formula, functional, remark, "reaction energy relative to isolated adsorbed species, without coadsorbate interactions [eV]"
CHCHCC(O)CH2CH2CC(ads) → CCHCC(O)CH2CH2CC(ads) + H(ads) on the Ir(100) surface, optB88-vdW//rev-vdW-DF2, not checked against measurements, 0.41